Computed values

Q: What does r²SCAN+rVV10 give for Pb2TeS in R-3m?
A: The ρ is 7.95 g/cm^3, the energy above the convex hull of competing phases is 23 meV/atom and the cohesive energy is 3.50 eV/atom.

Q: What does r²SCAN+rVV10 give for NaSbO2 in #15?
A: The ρ is 4.91 g/cm^3, the energy above the convex hull of competing phases is 16 meV/atom and the cohesive energy is 4.06 eV/atom.